Calculated properties

formula  space group  theory  remark  net magnetization [Bohr magnetons per atom]
Lu3YOs2  P4/mmm  r2SCAN  the magnetic order is undecided  0.03
CaAu3Ge  P4/nmm  r2SCAN  -  0.00
cubic Na3PS4  -  r2SCAN  -  0.00
Li2FeGaTe4  P-4m2  r2SCAN+rVV10  -  0.00
LiBi2  P4/mmm  r2SCAN  -  0.00
TlVO2F2  Pbcm  r2SCAN  -  0.00
BaTa2V2O11  Cm  r2SCAN  -  0.00
Tl2MnVCl6  Fm-3m  r2SCAN+rVV10  -  0.00
BiZn2VO6  P-1  r2SCAN  -  0.00
Be4B  P-3m1  r2SCAN  -  0.00
IrSnAs  F-43m  r2SCAN  -  0.00
YNiIn  P-62m  r2SCAN  -  0.00